Computed values

amorphous gallium-zinc oxide (1:1 Ga:Zn), Zn atom (bonded to 4 O; 3.28 Å from the defect) at an O vacancy holding one H (charge +1; as H on metal; the missing O was bonded to 1 Ga and 3 Zn; nearest metals Ga at 1.9 Å, Zn at 2.1 Å, Zn at 2.7 Å, Ga at 2.8 Å and Zn at 3.1 Å); HSE06 on r²SCAN geometries (remark: such values missed their lab check; a learned potential made the glass); nuclear quadrupole coupling constant C_Q of ⁶⁷Zn -16.9 MHz
a-In–Ga–Zn–O with cation ratio In:Ga:Zn = 2:3:1, Zn atom (bonded to 5 O; to 4 O without the defect; 2.42 Å from the defect) at interstitial H (charge -1; as a hydroxyl; nearest metals Zn at 2.3 Å, Zn at 2.4 Å, Ga at 2.5 Å, Ga at 2.6 Å and Zn at 2.7 Å); r²SCAN (remark: such values missed their lab check; a learned potential made the glass; metals trap two of the electrons, and in HSE06 such forms are almost never as stable as charge +1); nuclear quadrupole coupling constant C_Q of ⁶⁷Zn -11.3 MHz; electric field gradient asymmetry parameter 0.80